{"formula": "La₆Sb₂AsTe₃", "sg": "P1̄, triclinic", "xc": "DFT-r2SCAN", "lattice parameter along the a axis [Å]": 4.557, "cell parameter along the b axis [Å]": 9.191, "c lattice constant [Å]": 10.25}
{"formula": "Cs₂TlMnCl₆", "sg": "Fm3̄m, cubic", "xc": "DFT-PBEsol", "lattice parameter along the a axis [Å]": 10.56, "ρ [g/cm3]": 4.158, "mean NN distance [Å]": 2.701, "shortest interatomic distance [Å]": 2.373}